Computed values

Task: estimate the rev-vdW-DF2 result for Bi2Sb2SeTe5 in Pm, No. 6.
Answer: formation enthalpy -0.20 eV per atom

Q: What does DFT (r2SCAN) give for orthorhombic Cu2GeSe3(100) in Imm2, No. 44 (film thickness 6.1 Å)?
A: The density of electronic states g(E) within roughly 0.2 eV on either side of the Fermi level is 0.374 states/eV per atom.

Task: estimate the DFT (PBEsol) result for Cd substituting for Sc (site 4 of 4) in Sc4InAlN6 in Cm (12.5% Cd).
Answer: computed max. energy gap near E_F 1.321 eV and computed ε(lowest unoccupied) − ε(highest occupied) 0.000 eV

Task: estimate the PW91 result for ScAlIn2O6 (scandium aluminum indium oxide) in R3, No. 146 (remark: doubtful).
Answer: harmonic average of the effective mass of holes over crystal directions 2.559 m_e

Task: estimate the optB88-vdW result for the point defect C_N (next to 4 Ga) in Ga2AlN3 (gallium aluminum nitride) in P3m1, No. 156 (biaxial ε_∥ = +4.5% in (0001) ({111} in cubic indices), 1/12 substitution) (remark: doubtful: the moment doesn't fit the electron count, so bands are partly filled on this k-mesh).
Answer: M_tot per cell 0.542 μB and highest spin moment of any atom 0.215 μB

Q: What does rVV10 give for Zr4CN3 in C2/m, No. 12?
A: The computed band gap E_g is 0.00 eV.

Q: What does SCAN give for the point defect La_i^{×} in KLaO2 (potassium lanthanum oxide) in R-3m, No. 166 (28-site supercell)?
A: The M_tot per cell is 1 μB and the highest spin moment of any atom is 0.262 μB.

Q: What does DFT (PBE) give for the point defect O_i^{×} in L12 Ni3Pd (32-atom cell, Pd-rich growth conditions)?
A: The ΔE_f is -0.30 eV.